Calculated properties

With r²SCAN, we obtain for HgH<sub>2</sub>P<sub>4</sub>O<sub>12</sub> [#14] an electrons per atom (filled shells, Hg 5d) of 9.9, a band centre from the valence band top (filled shells, Hg 5d) of -3.71 eV, an electrons per atom (filled shells, H 1s) of 0.4, a band centre from the valence band top (filled shells, H 1s) of -8.15 eV, an electrons per atom (filled shells, P 3p) of 1.1 and a band centre from the valence band top (filled shells, P 3p) of -6.06 eV.
Calculations on Rb(NH<sub>3</sub>)<sub>2</sub>I [#15] with r2SCAN+rVV10 yield an electrons per atom (filled shells, Rb 4p) of 6.0, a band centre from the valence band top (filled shells, Rb 4p) of -9.43 eV, an electrons per atom (filled shells, N 2p) of 4.4, a band centre from the valence band top (filled shells, N 2p) of -4.49 eV, an electrons per atom (filled shells, H 1s) of 0.5 and a band centre from the valence band top (filled shells, H 1s) of -6.27 eV.
With r²SCAN, we obtain for Ta<sub>2</sub>Pd<sub>9</sub>Ga [#123] an electrons per atom (filled shells, Ta 5d) of 3.6, a band centre from the Fermi level (filled shells, Ta 5d) of -4.09 eV, an electrons per atom (filled shells, Pd 4d) of 9.2, a band centre from the Fermi level (filled shells, Pd 4d) of -4.01 eV, an electrons per atom (filled shells, Ga 4s) of 1.3 and a band centre from the Fermi level (filled shells, Ga 4s) of -6.89 eV.
Calculations on ScCoAl [Pnma] with r²SCAN yield an electrons per atom (filled shells, Sc 3d) of 1.9, a band centre from the Fermi level (filled shells, Sc 3d) of -1.91 eV, an electrons per atom (filled shells, Co 3d) of 8.0, a band centre from the Fermi level (filled shells, Co 3d) of -1.65 eV, an electrons per atom (filled shells, Al 3p) of 2.5 and a band centre from the Fermi level (filled shells, Al 3p) of -2.98 eV.
Calculations on Zr<sub>3</sub>AsN [#63] with r²SCAN yield an electrons per atom (filled shells, Zr 4d) of 2.9, a band centre from the Fermi level (filled shells, Zr 4d) of -2.59 eV, an electrons per atom (filled shells, As 4s) of 1.5, a band centre from the Fermi level (filled shells, As 4s) of -12.15 eV, an electrons per atom (filled shells, As 4p) of 3.7 and a band centre from the Fermi level (filled shells, As 4p) of -4.26 eV.
With r²SCAN, we obtain for Pd<sub>2</sub>CuAu<sub>3</sub>In<sub>3</sub> [#189] an electrons per atom (filled shells, In 5s) of 1.1, a band centre from the Fermi level (filled shells, In 5s) of -6.49 eV, an electrons per atom (filled shells, In 5p) of 2.3 and a band centre from the Fermi level (filled shells, In 5p) of -4.01 eV.
With r²SCAN, we obtain for Cu<sub>6</sub>Zn<sub>3</sub>Ge [#11] an electrons per atom (filled shells, Cu 3d) of 9.8, a band centre from the Fermi level (filled shells, Cu 3d) of -3.43 eV, an electrons per atom (filled shells, Zn 3d) of 10, a band centre from the Fermi level (filled shells, Zn 3d) of -7.85 eV, an electrons per atom (filled shells, Ge 4s) of 1.6 and a band centre from the Fermi level (filled shells, Ge 4s) of -8.92 eV.
Calculations on In<sub>3</sub>WO<sub>7</sub> [#1] with r2SCAN+U yield an electrons per atom (filled shells, O 2p) of 4.9 and a band centre from the valence band top (filled shells, O 2p) of -3.68 eV.
Calculations on C<sub>12</sub>H<sub>12</sub>N<sub>2</sub>O<sub>4</sub>S<sub>2</sub> [#15] with r2SCAN+rVV10 yield an electrons per atom (filled shells, N 2p) of 3.7, a band centre from the valence band top (filled shells, N 2p) of -6.38 eV, an electrons per atom (filled shells, S 3p) of 4.3 and a band centre from the valence band top (filled shells, S 3p) of -1.24 eV.
With r²SCAN, we obtain for Pd<sub>8</sub>SnP<sub>2</sub> [#12] an electrons per atom (filled shells, Pd 4d) of 9.2, a band centre from the Fermi level (filled shells, Pd 4d) of -3.26 eV, an electrons per atom (filled shells, Sn 5s) of 1.4, a band centre from the Fermi level (filled shells, Sn 5s) of -8.19 eV, an electrons per atom (filled shells, Sn 5p) of 2.6 and a band centre from the Fermi level (filled shells, Sn 5p) of -3.88 eV.
With r2SCAN+rVV10, we obtain for Rb<sub>6</sub>ScS<sub>4</sub> [#186] an electrons per atom (filled shells, Rb 4p) of 6.0, a band centre from the Fermi level (filled shells, Rb 4p) of -13.64 eV, an electrons per atom (filled shells, Sc 3d) of 1.7, an electrons per atom (filled shells, S 3p) of 5.2 and a band centre from the Fermi level (filled shells, S 3p) of -3.97 eV.
Calculations on Rb<sub>3</sub>ScBi<sub>2</sub> [#72] with r2SCAN+rVV10 yield an electrons per atom (filled shells, Bi 6p) of 4.5 and a band centre from the valence band top (filled shells, Bi 6p) of -1.12 eV.